First-principles data

CuHfS4W (Imm2)
functional: DFT (r2SCAN)
cell volume per atom: 18.5 Å³ per atom

AlC3Cr4 (P63/mmc)
functional: DFT (r2SCAN)
cell volume per atom: 10.2 Å³ per atom

Sb3Sc2Si5 (P3m1), nonmagnetic calculation
functional: r2SCAN+rVV10
cell volume per atom: 23.6 Å³ per atom

Cs4TeS (I-4m2)
functional: r2SCAN+rVV10
cell volume per atom: 72.4 Å³ per atom

Pb2SnGeTe4 (Imma)
functional: r2SCAN+rVV10
cell volume per atom: 31.5 Å³ per atom

Hg3CdO4 (R-3m)
functional: r2SCAN+rVV10
cell volume per atom: 16.6 Å³ per atom

N5Nb2Ta (Cmcm)
functional: r2SCANh
cell volume per atom: 12.7 Å³ per atom

BiSb2Se5 (P2/c)
functional: r2SCAN+rVV10
cell volume per atom: 27.9 Å³ per atom